First-principles data

With DFT-PBEsol, we obtain for a (001) slab of TaTiB3 [#63] (6.1-Å-thick slab) a N(E) within ~0.2 eV of EF of 0.420 states/eV per atom.
With DFT-PBEsol, we obtain for a (001) slab of Mo9W2 [#12] (10.9-Å-thick slab) a N(E) within ~0.2 eV of EF of 0.717 states/eV per atom.
Calculations on the (100) surface of TaIr2Ga [I4/mmm] (8.0 Å film) with rMS-RPBEl (remark: doubtful) yield a N(E) within ~0.2 eV of EF of 0.632 states/eV per atom.
With DFT-HSE06, we obtain for the (11-20) surface of YInSn [P3m1] (11.4 Å film) a N(E) within ~0.2 eV of EF of 0.465 states/eV per atom.
Calculations on AuPd2Ca4 [#166] with vdW-DF3-opt1 yield a N(E) within ~0.2 eV of EF of 0.447 states/eV per atom.
With WC, we obtain for the (010) surface of Mg2ZnSi [Amm2] (5.8 Å film) a N(E) within ~0.2 eV of EF of 0.445 states/eV per atom.
Calculations on a (010) slab of AlPt4Sc2Si [#38] (8.8-Å-thick slab) with DFT-PBEsol yield a N(E) within ~0.2 eV of EF of 0.437 states/eV per atom.
With DFT (LDA), we obtain for Ti2Ge [#140] a N(E) within ~0.2 eV of EF of 0.549 states/eV per atom.
Calculations on the (010) surface of HfTi2N2 [Immm] (6.1 Å film) with HSE12s+SOC yield a N(E) within ~0.2 eV of EF of 0.362 states/eV per atom.
With DFT (LDA), we obtain for a (10-10) slab of Al5CuY3 [#189] (12.0-Å-thick slab) (remark: doubtful) a N(E) within ~0.2 eV of EF of 0.508 states/eV per atom.
With PBEsol+SOC, we obtain for a (110) slab of Ga4Co3Mn [#123] (3.9-Å-thick slab) a N(E) within ~0.2 eV of EF of 1.380 states/eV per atom, a maximum site-projected spin moment of 3.429 Bohr magnetons and a largest orbital moment magnitude on any atom of 0.124 Bohr magnetons.
Calculations on Pt2YCa [#123] with DFT-PBEsol yield a N(E) within ~0.2 eV of EF of 0.406 states/eV per atom, a mean magnitude of the group velocity on the Fermi surface of 7.746 10⁵ m/s, an isotropic shear modulus μ (Hill approximation) of 38.32 GPa, an E_VRH of 100.8 GPa, an elastic constant C11 of 138.5 GPa and an elastic constant C12 of 72.31 GPa.
With BEEF-vdW, we obtain for a (110) slab of NbTiCN [#109] (7.7-Å-thick slab) a N(E) within ~0.2 eV of EF of 0.481 states/eV per atom.
Calculations on a (001) slab of IrTiGe [#62] (3.7-Å-thick slab) with mBEEF yield a N(E) within ~0.2 eV of EF of 0.733 states/eV per atom.
With DFT-r2SCAN, we obtain for the (100) surface of SrIrBN [P4/nmm] (13.1 Å film) a N(E) within ~0.2 eV of EF of 0.425 states/eV per atom.
Calculations on a (001) slab of Nb4O5 [#137] (7.2-Å-thick slab) with DFT-HSE06 yield a N(E) within ~0.2 eV of EF of 0.124 states/eV per atom.